Computed values

Formula, Case, Method, Remark, Result
amorphous InGaO_x (In/Ga = 1/1), "O atom (bonded to 2 In and 1 Ga; 3.17 Å from the defect) at an O vacancy (charge 0; the missing O was bonded to 3 In and 1 Ga; nearest metals Ga at 1.8 Å, In at 1.8 Å, In at 2.2 Å, In at 2.5 Å and Ga at 3.3 Å)", DFT (r2SCAN), such values missed their lab check; a learned potential made the glass, ¹⁷O NMR quadrupolar coupling parameter C_Q 5.43 MHz; asymmetry parameter of the nuclear quadrupole interaction 0.36
amorphous In-Ga-Zn oxide (In:Ga:Zn = 5:1:3), "O atom (bonded to 2 Ga and 2 Zn; 3.23 Å from the defect) at interstitial H (charge +1; as a hydroxyl; nearest metals Ga at 2.4 Å, Zn at 2.5 Å, Zn at 2.6 Å, Zn at 3.1 Å and Ga at 3.2 Å)", LAK on r2SCAN geometries, such values missed their lab check; a learned potential made the glass; includes a lasting rearrangement of the glass, ¹⁷O NMR quadrupolar coupling parameter C_Q 3.24 MHz
non-crystalline InGaZnO4, "O atom (bonded to 1 In, 1 Ga and 2 Zn; 3.17 Å from the defect) at interstitial H (charge -1; as H on metal; nearest metals Zn at 1.6 Å, In at 2.1 Å, Zn at 2.8 Å, In at 3.0 Å and Ga at 3.3 Å)", LAK on r2SCAN geometries, such values missed their lab check; a learned potential made the glass; usually not the lowest form at this charge, ¹⁷O NMR quadrupolar coupling parameter C_Q 3.35 MHz
"amorphous mixed oxide of indium, gallium and zinc in the atomic proportions 5:1:6", "O atom (bonded to 2 In and 2 Zn; 3.20 Å from the defect) at an O vacancy (charge +2; the missing O was bonded to 3 In and 1 Zn; nearest metals In at 2.4 Å, In at 2.5 Å, Zn at 2.7 Å, In at 2.9 Å and Zn at 3.1 Å)", DFT (r2SCAN), such values missed their lab check; a learned potential made the glass, ¹⁷O NMR quadrupolar coupling parameter C_Q -2.53 MHz; asymmetry parameter of the nuclear quadrupole interaction 0.54
amorphous GaZnO_x (Ga/Zn = 5/1), "O atom (bonded to 4 Ga at 1.84 to 2.30 Å), quenched structure 2, no defects", r2SCAN with semicore states, such values missed their lab check; a learned potential made the glass, ¹⁷O NMR quadrupolar coupling parameter C_Q 2.74 MHz
non-crystalline In2O3, "O atom (bonded to 3 In at 2.08 to 2.30 Å), quenched structure 3, no defects", HSE06 on r2SCAN geometries, "such values missed their lab check; a learned potential made the glass; the sign means little, as η is near 1", ¹⁷O NMR quadrupolar coupling parameter C_Q 6.23 MHz
amorphous In-Ga-Zn oxide (In:Ga:Zn = 1:1:4), "O atom (bonded to 1 Ga and 2 Zn; 2.03 Å from the defect) at an O vacancy (charge +2; the missing O was bonded to 1 Ga and 3 Zn; nearest metals Zn at 2.2 Å, Zn at 2.4 Å, Ga at 2.4 Å, Zn at 2.6 Å and Ga at 3.1 Å)", HSE06 on r2SCAN geometries, such values missed their lab check; a learned potential made the glass, ¹⁷O NMR quadrupolar coupling parameter C_Q 4.43 MHz
amorphous GaZnO_x (Ga/Zn = 1/2), "O atom (bonded to 2 Ga and 1 Zn; 2.72 Å from the defect) at interstitial H (charge -1; as H on metal; nearest metals Zn at 1.6 Å, Zn at 1.8 Å, Ga at 2.8 Å, Ga at 2.9 Å and Ga at 3.1 Å)", LAK on r2SCAN geometries, such values missed their lab check; a learned potential made the glass; usually not the lowest form at this charge, ¹⁷O NMR quadrupolar coupling parameter C_Q 4.77 MHz
"amorphous mixed oxide of indium, gallium and zinc in the atomic proportions 1:3:2", "O atom (bonded to 3 Ga at 1.86 to 1.89 Å) (the higher in coupling of 2 such), quenched structure 4, no defects", LAK on r2SCAN geometries, such values missed their lab check; a learned potential made the glass, ¹⁷O NMR quadrupolar coupling parameter C_Q 5.83 MHz
amorphous Ga-Zn oxide (Ga:Zn = 1:5), "O atom (bonded to 2 Ga and 1 Zn; 3.08 Å from the defect) at interstitial H (charge -1; as H on metal; nearest metals Zn at 1.7 Å, Zn at 2.0 Å, Zn at 2.2 Å, Zn at 3.0 Å and Ga at 3.2 Å)", DFT (r2SCAN), such values missed their lab check; a learned potential made the glass; usually not the lowest form at this charge, ¹⁷O NMR quadrupolar coupling parameter C_Q 5.37 MHz; asymmetry parameter of the nuclear quadrupole interaction 0.64
"amorphous mixed oxide of indium, gallium and zinc in the atomic proportions 2:1:1", "O atom (bonded to 2 In and 1 Ga; 2.95 Å from the defect) at an O vacancy (charge 0; the missing O was bonded to 2 Ga and 1 Zn; nearest metals Ga at 1.4 Å, Ga at 1.5 Å, Zn at 2.1 Å, Ga at 2.8 Å and Ga at 3.7 Å)", LAK on r2SCAN geometries, such values missed their lab check; a learned potential made the glass, ¹⁷O NMR quadrupolar coupling parameter C_Q 4.61 MHz
"amorphous mixed oxide of indium, gallium and zinc in the atomic proportions 1:2:1", "O atom (bonded to 1 In, 2 Ga and 1 Zn at 1.85 to 2.49 Å), quenched structure 3, no defects", DFT (r2SCAN), such values missed their lab check; a learned potential made the glass, ¹⁷O NMR quadrupolar coupling parameter C_Q 2.22 MHz; asymmetry parameter of the nuclear quadrupole interaction 0.69
amorphous In-Ga-Zn oxide (In:Ga:Zn = 2:2:1), "O atom (bonded to 2 In, 1 Ga and 1 Zn at 2.03 to 2.13 Å), defect-free, quenched sample 6", DFT (r2SCAN), "such values missed their lab check; a learned potential made the glass; the sign means little, as η is near 1", ¹⁷O NMR quadrupolar coupling parameter C_Q -2.45 MHz; asymmetry parameter of the nuclear quadrupole interaction 0.91
amorphous InZnO_x (In/Zn = 1/3), "O atom (bonded to 2 In and 2 Zn at 2.00 to 2.29 Å), quenched structure 3, no defects", DFT (r2SCAN), such values missed their lab check; a learned potential made the glass, ¹⁷O NMR quadrupolar coupling parameter C_Q 1.78 MHz; asymmetry parameter of the nuclear quadrupole interaction 0.37
amorphous In-Zn oxide (In:Zn = 1:5), "O atom (bonded to 4 Zn at 1.92 to 2.12 Å) (the lower in coupling of 2 such), defect-free, quenched sample 1", HSE06 on r2SCAN geometries, such values missed their lab check; a learned potential made the glass, ¹⁷O NMR quadrupolar coupling parameter C_Q -1.75 MHz
"amorphous mixed oxide of indium, gallium and zinc in the atomic proportions 3:1:1", "O atom (bonded to 2 In, 1 Ga and 1 Zn; 2.45 Å from the defect) at interstitial H (charge +1; as a hydroxyl; nearest metals Ga at 2.6 Å, In at 2.6 Å, In at 2.6 Å, In at 3.0 Å and Zn at 3.2 Å)", HSE06 on r2SCAN geometries, such values missed their lab check; a learned potential made the glass, ¹⁷O NMR quadrupolar coupling parameter C_Q 3.18 MHz
"amorphous mixed oxide of indium, gallium and zinc in the atomic proportions 4:1:1", "O atom (bonded to 1 In and 2 Ga; 3.80 Å from the defect) at an O vacancy holding one H (charge +1; as H on metal; the missing O was bonded to 3 In and 1 Ga; nearest metals In at 2.1 Å, Ga at 2.2 Å, In at 2.3 Å, In at 2.7 Å and Zn at 3.0 Å)", HSE06 on r2SCAN geometries, such values missed their lab check; a learned potential made the glass, ¹⁷O NMR quadrupolar coupling parameter C_Q 4.71 MHz
amorphous In-Ga-Zn oxide (In:Ga:Zn = 3:1:2), "O atom (bonded to 2 In and 1 Zn; 3.20 Å from the defect) at an O vacancy (charge 0; the missing O was bonded to 4 In; nearest metals In at 1.7 Å, In at 2.1 Å, In at 2.2 Å, In at 2.4 Å and Ga at 3.4 Å)", DFT (r2SCAN), such values missed their lab check; a learned potential made the glass; includes a lasting rearrangement of the glass, ¹⁷O NMR quadrupolar coupling parameter C_Q 5.67 MHz; asymmetry parameter of the nuclear quadrupole interaction 0.45
"amorphous mixed oxide of indium, gallium and zinc in the atomic proportions 4:2:3", "O atom (bonded to 2 In and 1 Ga; 2.57 Å from the defect) at interstitial H (charge -1; as H on metal; nearest metals In at 1.8 Å, Zn at 1.8 Å, Ga at 2.8 Å, In at 2.9 Å and Zn at 3.0 Å)", DFT (r2SCAN), such values missed their lab check; a learned potential made the glass; usually not the lowest form at this charge, ¹⁷O NMR quadrupolar coupling parameter C_Q 4.91 MHz; asymmetry parameter of the nuclear quadrupole interaction 0.76
amorphous In-Ga oxide (In:Ga = 3:1), "O atom (bonded to 2 In and 1 Ga; to 3 In and 1 Ga without the defect; 1.68 Å from the defect) at interstitial H (charge +1; as a hydroxyl; nearest metals In at 2.5 Å, In at 2.7 Å, In at 2.7 Å, In at 2.9 Å and In at 3.0 Å)", DFT (r2SCAN), such values missed their lab check; a learned potential made the glass; includes a lasting rearrangement of the glass, ¹⁷O NMR quadrupolar coupling parameter C_Q 3.06 MHz; asymmetry parameter of the nuclear quadrupole interaction 0.81
amorphous InZnO_x (In/Zn = 1/1), "O atom (bonded to 2 In and 2 Zn; 3.76 Å from the defect) at an O vacancy (charge +2; the missing O was bonded to 2 In and 2 Zn; nearest metals Zn at 2.1 Å, In at 2.3 Å, In at 2.5 Å, Zn at 3.0 Å and Zn at 3.1 Å)", LAK on r2SCAN geometries, such values missed their lab check; a learned potential made the glass, ¹⁷O NMR quadrupolar coupling parameter C_Q -2.15 MHz
amorphous In-Ga-Zn oxide (In:Ga:Zn = 2:1:3), "O atom (bonded to 1 Ga and 2 Zn; 2.39 Å from the defect) at an O vacancy (charge 0; the missing O was bonded to 2 In, 1 Ga and 1 Zn; nearest metals Ga at 1.7 Å, In at 2.1 Å, In at 2.4 Å, Zn at 2.7 Å and Zn at 2.9 Å)", DFT (r2SCAN), such values missed their lab check; a learned potential made the glass; it may ionize in a larger cell, ¹⁷O NMR quadrupolar coupling parameter C_Q 4.78 MHz; asymmetry parameter of the nuclear quadrupole interaction 0.88
amorphous InGaO_x (In/Ga = 1/5), "O atom (bonded to 1 In and 2 Ga at 1.87 to 2.11 Å) (the higher in coupling of 2 such), quenched structure 1, no defects", HSE06 on r2SCAN geometries, such values missed their lab check; a learned potential made the glass, ¹⁷O NMR quadrupolar coupling parameter C_Q 5.48 MHz
amorphous InZnO_x (In/Zn = 2/1), "O atom (bonded to 3 In and 1 Zn at 2.05 to 2.28 Å), quenched structure 1, no defects", r2SCAN with semicore states, such values missed their lab check; a learned potential made the glass, ¹⁷O NMR quadrupolar coupling parameter C_Q -3.52 MHz